F-43m GaN(100) on I-42m Cu2CdGeTe4(001) by r²SCAN+rVV10 → ideal work of separation 1.61 J/m2, smallest cross-interface atomic separation 1.86 Å, interface dipole barrier 0.282 eV
Pm-3m RuAl(100) on F-43m GaP(110) by r²SCAN+rVV10 (remark: this method failed a lab check: work of separation) → ideal work of separation 4.29 J/m2
Im-3m Nb(100)/Fm-3m Xe(100) contact by r²SCAN+rVV10 with HSE06 band edges (remark: this method failed a lab check: a barrier's change between two metals on one substrate) → E_c − E_F at the interface 1.69 eV, E_F − E_v at the interface 5.28 eV
Fm-3m Cu(100)/P4mm BaTiO3(100) contact by r²SCAN+rVV10 with HSE06 band edges (remark: this method failed a lab check: a barrier's change between two metals on one substrate) → E_c − E_F at the interface 0.120 eV, E_F − E_v at the interface 3.16 eV
Fm-3m Ag(111) on F-43m AlSb(110) by r²SCAN+rVV10 → smallest cross-interface atomic separation 2.54 Å, interface dipole barrier -0.0650 eV
Fm-3m Pt(111) on top of P4/mmm NbRu(101) by r²SCAN+rVV10 → ideal work of separation 5.26 J/m2, smallest cross-interface atomic separation 2.55 Å, work function difference (Pt minus NbRu) 1.30 eV
I-42d CuGaTe2(110)/F-43m NbFeSb(110) heterostructure by r²SCAN+rVV10 with HSE06 band edges → VBO (CuGaTe2 − NbFeSb) -0.280 eV, CBO (CuGaTe2 − NbFeSb) -0.337 eV
P-31c Ti6O(10-10) on top of Fm-3m K2S(111), coincidence cell 2 by r²SCAN+rVV10 → smallest cross-interface atomic separation 2.48 Å, interface dipole barrier 3.04 eV
interface between IrLu and a-HfO2 by r²SCAN with HSE06 band edges (remark: a learned potential made the glass; doubtful) → E_F − E_v at the interface 4.33 eV
Ibam SiSe2(010) on Fd-3m Si(100), fit 2 by r²SCAN+rVV10 with HSE06 band edges → VBO (SiSe2 − Si) -1.51 eV, CBO (SiSe2 − Si) 0.0304 eV
P6/mmm ScB2(10-11) on P-3m1 CaCd2As2(0001) by r²SCAN+rVV10 with HSE06 band edges (remark: this method failed a lab check: a barrier's change between two metals on one substrate) → E_c − E_F at the interface 0.357 eV, E_F − E_v at the interface 0.548 eV
Fm-3m CaS(100) on top of P-421m BaTe3(100), coincidence cell 2 by r²SCAN+rVV10 → ideal work of separation 0.296 J/m2, smallest cross-interface atomic separation 3.18 Å, interface dipole barrier -0.273 eV
Fd-3m La2Hf2O7(110) on top of Cmce BaSiN2(010) by r²SCAN+rVV10 → ideal work of separation 0.724 J/m2, smallest cross-interface atomic separation 2.41 Å, interface dipole barrier 1.36 eV
C2/m HgCdO2(100) on top of C2/c Y2SiO5(10-1) by r²SCAN+rVV10 → ideal work of separation 1.18 J/m2, smallest cross-interface atomic separation 2.18 Å, interface dipole barrier 0.315 eV
bilayer with PtTeS on top of HfS2 by r²SCAN+rVV10 with HSE06 band edges (remark: this method failed a lab check: barrier for holes) → VBO (HfS2 − PtTeS) -0.389 eV
P-6m2 WN(10-10) on Pm-3m ZrRu(100) by r²SCAN+rVV10 → ideal work of separation 4.17 J/m2, smallest cross-interface atomic separation 2.11 Å, work function difference (WN minus ZrRu) 0.851 eV